Simulation summary

With transition-state theory on HSE06-D3(BJ)//r²SCAN+rVV10 with a ωB97M-V cluster correction, we obtain for the reaction Si-O-H* + LaCp3 → Si-O-La(C5H5)2* + CpH (next cycle's ligand exchange; following O-H* + SiCl4 → O-SiCl3* + HCl and then O-SiCl3* + H2O → O-SiCl2(OH)* + HCl and then O-SiCl2(OH)* + H2O → O-SiCl(OH)2* + HCl and then O-SiCl(OH)2* + H2O → O-Si(OH)3* + HCl; the grafted Si is bonded to one O of the surface) on α-cristobalite SiO2(101) slab with 4.9 single Si–OH groups per square nanometer of surface (computational cell spanning 1.63 nm^2) (remark: r2SCAN+rVV10 missed its lab check on barriers; the products lie above the transition state) a log10 of the rate constant of crossing the barrier in s⁻¹ (from the adsorbed state, 100 °C) of 3.2, a log10 of the rate constant of crossing the barrier in s⁻¹ (from the adsorbed state, 200 °C) of 5.3, a log10 of the rate constant of crossing the barrier in s⁻¹ (from the adsorbed state, 300 °C) of 6.7 and a log10 of the rate constant of crossing the barrier in s⁻¹ (from the adsorbed state, 400 °C) of 7.7.

Calculations on the reaction N-H* + B(OEt)3 → N-B(OEt)2* + EtOH (first ligand exchange) on β-Si3N4(0001) with 6.0 NH2 and 6.0 NH per nm² (1.50 nm² cell) with transition-state theory on rev-vdW-DF2//r²SCAN+rVV10 (remark: r2SCAN+rVV10 missed its lab check on barriers) yield a log10 of the rate constant of crossing the barrier in s⁻¹ (from the adsorbed state, 100 °C) of -2.8, a log10 of the rate constant of crossing the barrier in s⁻¹ (from the adsorbed state, 200 °C) of 0.4, a log10 of the rate constant of crossing the barrier in s⁻¹ (from the adsorbed state, 300 °C) of 2.5 and a log10 of the rate constant of crossing the barrier in s⁻¹ (from the adsorbed state, 400 °C) of 3.9.

Calculations on the etch step Cl(g) → Cl (on the site's own Si), with the surface's Ge-Si parted (the first reaction of Cl• near the Si-Si back bond of (*Ge)(*Si)SiCl2; once the site has reacted with 1 Cl2; Ge in place of one of the site's Si neighbours) on Cl-Si(100) surface (2×1, 1 Cl on each dimer atom) (lateral cell size: 1.18 nm²) with transition-state theory on HSE06-D3(BJ)//r²SCAN+rVV10 (remark: this method missed its lab check on barriers; another bond may react more easily; includes the strain of a crowded layer; its electronic state is in doubt; semilocal DFT tends to lower or remove radicals' barriers) yield a log10 of the rate constant of crossing the barrier in s⁻¹ (from the adsorbed state, 25 °C) of 9.6, a log10 of the rate constant of crossing the barrier in s⁻¹ (from the adsorbed state, 250 °C) of 10.7 and a log10 of the rate constant of crossing the barrier in s⁻¹ (from the adsorbed state, 600 °C) of 11.3.

With transition-state theory on rev-vdW-DF2//r²SCAN+rVV10, we obtain for the reaction SnH2* → SnH* + H* (decomposition of an adsorbed fragment; the group's H moves to a surface Ge atom that is bonded to its site) bridging neighbouring atoms of two dimers in one row (Si and Si) on otherwise clean Si0.5Ge0.5(001)-(2×1) coherently strained to Si (−2.0% strain) (2.36 nm² simulation cell) (remark: r2SCAN+rVV10 missed its lab check on barriers; a state with two lone dangling bonds may have a lower, spin-polarized form; one random arrangement of the alloy) a log10 of the rate constant of crossing the barrier in s⁻¹ (400 °C) of 9.1, a log10 of the rate constant of crossing the barrier in s⁻¹ (600 °C) of 10.0, a log10 of the rate constant of crossing the barrier in s⁻¹ (800 °C) of 10.5 and a log10 of the rate constant of crossing the barrier in s⁻¹ (1000 °C) of 10.8.

With transition-state theory on RPBE//r²SCAN+rVV10, we obtain for the reaction SiH3* + H* → SiH2* + H2(g) (elimination from an adsorbed fragment; the group's H leaves with the other site's H) at an atom of a step's edge and a top atom bonded to it (C-SiH3 and Si-H) on otherwise H-covered 4H-SiC(0001) with bilayer steps (2.62 nm² cell) (remark: not checked against measurements) a log10 of the rate constant of crossing the barrier in s⁻¹ (from the start of the path, 1100 °C) of 3.0, a log10 of the rate constant of crossing the barrier in s⁻¹ (from the start of the path, 1350 °C) of 4.7 and a log10 of the rate constant of crossing the barrier in s⁻¹ (from the start of the path, 1600 °C) of 5.9.

With transition-state theory on HSE06-D3(BJ)//r²SCAN+rVV10, we obtain for the reaction AsH2C(CH3)3(g) + Cl* → AsHC(CH3)3* + HCl(g) (exchange with a surface group; the molecule's H atom bonds to the surface group's Cl atom, and the rest of the molecule stays on the surface) at a surface Ga atom at the trench's edge on GaAs (001) (beta2(2x4) reconstruction, otherwise clean) (H adsorbed on a neighbouring As atom, 2.55 nm² slab cell) (remark: not checked against measurements; a higher saddle may lie on the way; a lower path may exist; the barrier may be largely the molecule's release from another site) a log10 of the rate constant of crossing the barrier in s⁻¹ (from the adsorbed state, 400 °C) of -4.3, a log10 of the rate constant of crossing the barrier in s⁻¹ (from the adsorbed state, 550 °C) of -1.1 and a log10 of the rate constant of crossing the barrier in s⁻¹ (from the adsorbed state, 700 °C) of 1.1.

Calculations on the etch step *Ga + *NH2 + HF(g) + NH3(g) → *Ga-F + NH3(g) + NH3(g) (HF turning NH2 into NH3, with NH3 as the proton's relay) on GaN(0001) with NH2 (θ = 0.75) and NH3 (θ = 0.25) coadsorbed on separate surface Ga atoms (in-plane supercell area: 1.05 nm2) with transition-state theory on ωB97M-V//r²SCAN+rVV10 (remark: not checked against measurements; the polar slab has an unscreened field) yield a log10 of the rate constant of crossing the barrier in s⁻¹ (from an intermediate, 25 °C) of -8.4, a log10 of the rate constant of crossing the barrier in s⁻¹ (from an intermediate, 250 °C) of 0.9 and a log10 of the rate constant of crossing the barrier in s⁻¹ (from an intermediate, 600 °C) of 5.8.

Calculations on the reaction C2H5* + H* → C2H6(g) (recombinative desorption) at two bonded surface atoms (Al-C2H5 and Sb-H) on otherwise clean AlSb(110) (1.61 nm² cell) with transition-state theory on HSE06-D3(BJ)//r²SCAN+rVV10 (remark: r2SCAN+rVV10 missed its lab check on barriers) yield a log10 of the rate constant of crossing the barrier in s⁻¹ (400 °C) of 3.9, a log10 of the rate constant of crossing the barrier in s⁻¹ (550 °C) of 5.5 and a log10 of the rate constant of crossing the barrier in s⁻¹ (700 °C) of 6.6.

Calculations on the reaction P(SiH3)3(g) → P(SiH3)2* + SiH3* (dissociative adsorption) at the two atoms of one dimer (bare Ge and bare Ge) on otherwise H-covered Ge(001) with a (2×1) reconstruction (2.56 nm² simulation cell) with transition-state theory on r²SCAN+rVV10 (remark: this method missed its lab check on barriers) yield a log10 of the rate constant of crossing the barrier in s⁻¹ (from the adsorbed state, 300 °C) of 8.1, a log10 of the rate constant of crossing the barrier in s⁻¹ (from the adsorbed state, 400 °C) of 8.7 and a log10 of the rate constant of crossing the barrier in s⁻¹ (from the adsorbed state, 500 °C) of 9.2.

Calculations on the reaction PH3(g) → PH2* + H* (dissociative adsorption; PH2 goes to the Al atom and H to the N atom) at two top atoms that face each other across a trough (bare Al and bare N) on clean AlN(10-10) (1.23 nm² cell) with transition-state theory on rev-vdW-DF2//r²SCAN+rVV10 (remark: r2SCAN+rVV10 missed its lab check on barriers) yield a log10 of the rate constant of crossing the barrier in s⁻¹ (from the adsorbed state, 1100 °C) of 12.4, a log10 of the rate constant of crossing the barrier in s⁻¹ (from the adsorbed state, 1350 °C) of 12.5 and a log10 of the rate constant of crossing the barrier in s⁻¹ (from the adsorbed state, 1600 °C) of 12.7.

Calculations on the reaction O-H* + O-Ga(OH)2* → (O)2Ga(OH)* + H2O (condensation; following O-H* + GaMe3 → O-GaMe2* + CH4 and then O-GaMe2* + H2O → O-GaMe(OH)* + CH4 and then O-GaMe(OH)* + H2O → O-Ga(OH)2* + CH4; the grafted Ga is bonded to one O and one OH of the surface) on hydroxylated m-HfO2(-111) with 2.3 terminal and 2.3 bridging OH groups per nm² (1.31 nm² simulation cell) with transition-state theory on ωB97M-V//r²SCAN+rVV10 (remark: not checked against measurements; the products lie above the transition state) yield a log10 of the rate constant of crossing the barrier in s⁻¹ (100 °C) of -6.0, a log10 of the rate constant of crossing the barrier in s⁻¹ (200 °C) of -2.1, a log10 of the rate constant of crossing the barrier in s⁻¹ (300 °C) of 0.4 and a log10 of the rate constant of crossing the barrier in s⁻¹ (400 °C) of 2.2.

Calculations on the reaction N-TaCl4* + NH2 → N-TaCl3(NH2)* + Cl (ligand's substitution by a radical; following N-H* + TaCl5 → N-TaCl4* + HCl; the grafted Ta is bonded to one N of the surface) on θ-TaN(0001), with a full layer of NH in the places of the next N (0.89 nm² cell) with transition-state theory on RPBE//r²SCAN+rVV10 (remark: not checked against measurements; its electronic state is in doubt; the products lie above the transition state) yield a log10 of the rate constant of crossing the barrier in s⁻¹ (from the adsorbed state, 100 °C) of 6.4, a log10 of the rate constant of crossing the barrier in s⁻¹ (from the adsorbed state, 200 °C) of 7.7, a log10 of the rate constant of crossing the barrier in s⁻¹ (from the adsorbed state, 300 °C) of 8.5 and a log10 of the rate constant of crossing the barrier in s⁻¹ (from the adsorbed state, 400 °C) of 9.1.

With transition-state theory on rev-vdW-DF2//r²SCAN+rVV10, we obtain for the reaction HCl(g) → Cl* + H* (dissociative adsorption; Cl goes to the In adatom and H to the In rest atom) at an adatom and the nearest rest atom (bare In and bare In) on clean (2×2)-reconstructed InN(0001) with indium adatoms (1.30 nm² simulation cell) (remark: r2SCAN+rVV10 missed its lab check on barriers; a barrierless path may exist; the path was followed in a higher electronic state; the surface has already gained unpaired spins) a log10 of the rate constant of crossing the barrier in s⁻¹ (from the adsorbed state, 400 °C) of 11.1 and a log10 of the rate constant of crossing the barrier in s⁻¹ (from the adsorbed state, 550 °C) of 11.2.

With transition-state theory on rev-vdW-DF2//r²SCAN+rVV10, we obtain for the reaction O-H* + (O)2GaEt* → (O)3Ga* + C2H6 (later ligand exchange; following O-H* + GaEt3 → O-GaEt2* + C2H6 and then O-H* + O-GaEt2* → (O)2GaEt* + C2H6; the grafted Ga is bonded to two O and one OH of the surface) on hydroxylated α-Al2O3(0001), with 15.3 bridging OH per nm² (computational cell spanning 1.37 nm^2) (remark: r2SCAN+rVV10 missed its lab check on barriers) a log10 of the rate constant of crossing the barrier in s⁻¹ (100 °C) of -6.2, a log10 of the rate constant of crossing the barrier in s⁻¹ (200 °C) of -2.2, a log10 of the rate constant of crossing the barrier in s⁻¹ (300 °C) of 0.4 and a log10 of the rate constant of crossing the barrier in s⁻¹ (400 °C) of 2.3.

Calculations on the etch step *OH + *OH → *O + H2O(g) (H2O forming from OH and a neighbouring OH; once the site has reacted with 2 HCl) on GeO2(110) (rutile, P4_2/mnm, clean surface) (lateral cell size: 1.07 nm²) with transition-state theory on RPBE//r²SCAN+rVV10 (remark: not checked against measurements; sensitive to the slab's thickness; the initial surface may have a lower form; the products lie above the transition state) yield a log10 of the rate constant of crossing the barrier in s⁻¹ (25 °C) of -17.5, a log10 of the rate constant of crossing the barrier in s⁻¹ (250 °C) of -4.1 and a log10 of the rate constant of crossing the barrier in s⁻¹ (600 °C) of 3.0.

Calculations on the reaction Te (adatom) + Si (top layer) → Te (top layer) + Si (adatom) (an adatom's exchange into the top layer) on clean Si0.75Ge0.25(001)-(2×1) strained to Si (−1.0%) (2.36 nm² simulation cell) with transition-state theory on RPBE//r²SCAN+rVV10 (remark: not checked against measurements; a bare dimer is flat rather than buckled in some state; one random arrangement of the alloy; this method's largest rise lies between other states) yield a log10 of the rate constant of crossing the barrier in s⁻¹ (from an intermediate, 400 °C) of -0.8, a log10 of the rate constant of crossing the barrier in s⁻¹ (from an intermediate, 600 °C) of 2.4, a log10 of the rate constant of crossing the barrier in s⁻¹ (from an intermediate, 800 °C) of 4.3 and a log10 of the rate constant of crossing the barrier in s⁻¹ (from an intermediate, 1000 °C) of 5.7.

With transition-state theory on RPBE//r²SCAN+rVV10, we obtain for the reaction AlMe3 → AlMe2* + Me* (dissociative adsorption) on bare wurtzite ZnO(10-10) (1.34 nm² cell) (remark: r2SCAN+rVV10 missed its lab check on barriers) a log10 of the rate constant of crossing the barrier in s⁻¹ (from the adsorbed state, 100 °C) of -5.0, a log10 of the rate constant of crossing the barrier in s⁻¹ (from the adsorbed state, 200 °C) of -1.1, a log10 of the rate constant of crossing the barrier in s⁻¹ (from the adsorbed state, 300 °C) of 1.4 and a log10 of the rate constant of crossing the barrier in s⁻¹ (from the adsorbed state, 400 °C) of 3.1.

With transition-state theory on ωB97M-V//r²SCAN+rVV10, we obtain for the ligand transfer F* + Hacac → acac* + HF, which hands acac to a top Zn atom (originally bonded to 5 F) on (110) ZnF2 (in-plane supercell area: 1.65 nm2) (remark: r2SCAN+rVV10 missed its lab check on barriers; a lower path may exist; the products lie above the transition state) a log10 of the rate constant of crossing the barrier in s⁻¹ (from the adsorbed state, 150 °C) of 1.9, a log10 of the rate constant of crossing the barrier in s⁻¹ (from the adsorbed state, 250 °C) of 4.0 and a log10 of the rate constant of crossing the barrier in s⁻¹ (from the adsorbed state, 350 °C) of 5.5.

With transition-state theory on HSE06-D3(BJ)//r²SCAN+rVV10, we obtain for the reaction PH2C(CH3)3(g) → PHC(CH3)3* + H* (dissociative adsorption; PHC(CH3)3 goes to the In atom and H to the As atom) at a threefold atom at the trench's edge and the dimer atom that it bears (bare In and bare As) on clean β2(2×4) reconstruction of InAs(001) (2.96 nm² simulation cell) (remark: r2SCAN+rVV10 missed its lab check on barriers) a log10 of the rate constant of crossing the barrier in s⁻¹ (from the adsorbed state, 400 °C) of 3.4, a log10 of the rate constant of crossing the barrier in s⁻¹ (from the adsorbed state, 550 °C) of 5.1 and a log10 of the rate constant of crossing the barrier in s⁻¹ (from the adsorbed state, 700 °C) of 6.3.

Calculations on the reaction Me* + H* → CH4 (ligand's removal by adsorbed hydrogen; following CH4 → Me* + H*) on bare Ta(110) surface (1.23 nm² simulation cell) with transition-state theory on rev-vdW-DF2//r²SCAN+rVV10 (remark: not checked against measurements) yield a log10 of the rate constant of crossing the barrier in s⁻¹ (100 °C) of -12.0, a log10 of the rate constant of crossing the barrier in s⁻¹ (200 °C) of -6.4, a log10 of the rate constant of crossing the barrier in s⁻¹ (300 °C) of -2.8 and a log10 of the rate constant of crossing the barrier in s⁻¹ (400 °C) of -0.2.

With transition-state theory on r²SCAN+rVV10, we obtain for the ligand transfer F* + Hacac → acac* + HF, which hands acac to the added Hf atom (originally bonded to 6 F) on HfF4(100) carrying one additional HfF4 formula unit (in-plane supercell area: 1.52 nm2) (remark: this method missed its lab check on barriers; a higher saddle may lie on the way; a lower path may exist) a log10 of the rate constant of crossing the barrier in s⁻¹ (from the adsorbed state, 150 °C) of -8.2, a log10 of the rate constant of crossing the barrier in s⁻¹ (from the adsorbed state, 250 °C) of -4.1 and a log10 of the rate constant of crossing the barrier in s⁻¹ (from the adsorbed state, 350 °C) of -1.3.

Calculations on the etch step *ReO3 + *Cl → ReO3Cl(g) (the Re is an adatom, and takes Cl from the terrace) on Re(0001) with a terrace Cl coverage of 5.7 nm⁻² (in-plane supercell area: 1.05 nm2) with transition-state theory on rev-vdW-DF2//r²SCAN+rVV10 (remark: not checked against measurements; a higher saddle may lie on the way; the products lie above the transition state) yield a log10 of the rate constant of crossing the barrier in s⁻¹ (25 °C) of -11.6, a log10 of the rate constant of crossing the barrier in s⁻¹ (250 °C) of -1.4 and a log10 of the rate constant of crossing the barrier in s⁻¹ (600 °C) of 4.0.

With transition-state theory on rev-vdW-DF2//r²SCAN+rVV10, we obtain for the etch step (*NH)2(*O)Si(OH) + H2O(g) + H2O(g) → (*NH)(*O)Si(OH)2 + *NH2 + H2O(g) (H2O breaking the Si-N back bond, with a second H2O as the proton's relay) on amorphous Si2N2O terminated with 1.7 NH2, 3.4 OH and 3.4 NH groups per nm² (1.18 nm² slab cell, reaction at the Si with starting bonds of 1.62 and 1.66 Å to O and 1.70 and 1.73 Å to N, of which the 1.73 Å one is cleaved) (remark: r2SCAN+rVV10 missed its lab check on barriers; its edge-sharing tetrahedra may be unusually reactive; one patch of a glass that a learned potential made; one site of one small amorphous model; the surface is metastable, as it has a lower form) a log10 of the rate constant of crossing the barrier in s⁻¹ (from the adsorbed state, 25 °C) of -9.7, a log10 of the rate constant of crossing the barrier in s⁻¹ (from the adsorbed state, 250 °C) of -1.0 and a log10 of the rate constant of crossing the barrier in s⁻¹ (from the adsorbed state, 600 °C) of 3.6.

With transition-state theory on RPBE//r²SCAN+rVV10, we obtain for the etch step *Co + *F → CoF(g) (the Co is an adatom, and takes F from the terrace) on Co(0001) with a terrace F coverage of 1.2 nm⁻² (in-plane supercell area: 0.84 nm2) (remark: not checked against measurements; the products lie above the transition state; this method's largest rise lies between other states) a log10 of the rate constant of crossing the barrier in s⁻¹ (from an intermediate, 25 °C) of 9.6, a log10 of the rate constant of crossing the barrier in s⁻¹ (from an intermediate, 250 °C) of 11.0 and a log10 of the rate constant of crossing the barrier in s⁻¹ (from an intermediate, 600 °C) of 11.8.